| Crystal | System | Method | Remark | Work function change upon coating [eV] |
|---|---|---|---|---|
| clean Cu(111) | ordered monolayer of the alkyne C6H10 (R-C≡CH → RCC* + ½ H2, R = butyl), 5.21 molecules per square nanometre, with 2 in the computational cell | r²SCAN+rVV10 on rev-vdW-DF2 geometries | this kind of calculation missed its lab check; such changes were mostly too negative | -2.10 |